DFT results

At the transition-state theory on ωB97M-V//r²SCAN+rVV10 level, H2 adsorbed on amorphous SiO2 with 4.1 OH per nm², carrying the product of O-H* + Mo(C6H6)2 → O-Mo(C6H6)(C6H6·H)* (supercell area 1.45 nm², p$_{gas}$ = 10 Pa) (remark: not checked against measurements; one patch of a glass that a learned potential made; the precursor's own reaction is doubtful; the slab has a lower form) shows a log10 of the fractional coverage of physisorbed or chemisorbed intact molecules in equilibrium with the gas at 250 °C, not counting reactions of -7.9.

At the transition-state theory on rev-vdW-DF2//r²SCAN+rVV10 level, tetrakis(dimethylamido)hafnium adsorbed on a full inhibitor layer of (dimethylamino)trimethylsilane (bound by SiMe3(NMe2) + H* → SiC3H9* + C2H7N; 2.0 per nm²) on β-Si$_{3}$N$_{4}$(0001) with mixed OH/NH termination (6.0 and 6.0 groups per nm², respectively) (supercell area 1.50 nm², p$_{gas}$ = 10 Pa) (remark: not checked against measurements; the slab has a lower form; with estimated vibrations) shows a log10 of the fractional coverage of physisorbed or chemisorbed intact molecules in equilibrium with the gas at 250 °C, not counting reactions of -11.7.

At the transition-state theory on r²SCAN+rVV10 level, tricarbonyl(trimethylenemethane)ruthenium adsorbed on AlN(0001) with θ(NH$_{2}$) = 0.75 and θ(NH$_{3}$) = 0.25 per top-layer Al atom (supercell area 1.00 nm², p$_{gas}$ = 10 Pa) (remark: not checked against measurements; the polar slab has an unscreened field) shows a log10 of the fractional coverage of physisorbed or chemisorbed intact molecules in equilibrium with the gas at 250 °C, not counting reactions of -8.7.

According to transition-state theory on rev-vdW-DF2//r²SCAN+rVV10, tetrakis(dimethylamido)titanium adsorbed on a full inhibitor layer of aniline (bound by aniline → C6H6N* + ½ H2; 1.9 per nm²) on bare ruthenium(0001) (supercell area 1.57 nm², p$_{gas}$ = 10 Pa) (remark: not checked against measurements; with estimated vibrations) has a log10 of the fractional coverage of physisorbed or chemisorbed intact molecules in equilibrium with the gas at 250 °C, not counting reactions of -7.9.

At the transition-state theory on optB88-vdW//r²SCAN+rVV10 level, HfCl4 adsorbed on a full inhibitor layer of ethanol (bound by EtOH → C2H5O* + ½ H2; 5.4 per nm²), less one molecule per cell, on bare cobalt(0001) (supercell area 1.47 nm², p$_{gas}$ = 10 Pa) (remark: not checked against measurements; it binds more strongly between the inhibitors; rates may be too high at low temperature; the reference layer relaxed to a lower form; with estimated vibrations) shows a log10 of the fractional coverage of physisorbed or chemisorbed intact molecules in equilibrium with the gas at 250 °C, not counting reactions of -9.1.

At the transition-state theory on optB88-vdW//r²SCAN+rVV10 level, dicarbonyl(methylcyclopentadienyl)(nitrosyl)molybdenum adsorbed on bare tungsten(110) (supercell area 1.13 nm², p$_{gas}$ = 10 Pa) (remark: not checked against measurements; the adsorbed molecule has a nearly broken bond) shows a log10 of the fractional coverage of physisorbed or chemisorbed intact molecules in equilibrium with the gas at 250 °C, not counting reactions of 0.0.

According to transition-state theory on optB88-vdW//r²SCAN+rVV10, NH3 adsorbed on bare molybdenum(110) (supercell area 1.12 nm², p$_{gas}$ = 10 Pa) (remark: not checked against measurements) has a log10 of the fractional coverage of physisorbed or chemisorbed intact molecules in equilibrium with the gas at 250 °C, not counting reactions of -0.9.

At the transition-state theory on optB88-vdW//r²SCAN+rVV10 level, bis(ethylcyclopentadienyl)ruthenium adsorbed on a full inhibitor layer of 3-hexyne (bound by hexyne → C6H9* + ½ H2; 2.8 per nm²), less one molecule per cell, on bare TiN(100) surface (supercell area 1.78 nm², p$_{gas}$ = 10 Pa) (remark: not checked against measurements; its electronic state is in doubt; with estimated vibrations) shows a log10 of the fractional coverage of physisorbed or chemisorbed intact molecules in equilibrium with the gas at 250 °C, not counting reactions of -3.3.

At the transition-state theory on r²SCAN+rVV10 level, dicarbonyl(cyclopentadienyl)(ethyl)ruthenium adsorbed on a-Al$_{2}$O$_{3}$ with an OH site density of 7.2 sites/nm² (supercell area 1.11 nm², p$_{gas}$ = 10 Pa) (remark: not checked against measurements; includes a surface proton's move; one patch of a glass that a learned potential made; the slab has a lower form) shows a log10 of the fractional coverage of physisorbed or chemisorbed intact molecules in equilibrium with the gas at 250 °C, not counting reactions of -6.0.

At the transition-state theory on optB88-vdW//r²SCAN+rVV10 level, dichlorobis(cyclopentadienyl)hafnium adsorbed on a full inhibitor layer of bis(dimethylamino)dimethylsilane (bound by SiMe2(NMe2)2 + H* → SiC4H12N* + C2H7N; 1.7 per nm²), less one molecule per cell, on amorphous HfO2 with 6.7 OH per nm² (1.19 nm² cell, gas at 10 Pa) (remark: not checked against measurements; one patch of a glass that a learned potential made; with estimated vibrations) shows a log10 of the fractional coverage of physisorbed or chemisorbed intact molecules in equilibrium with the gas at 250 °C, not counting reactions of -0.2.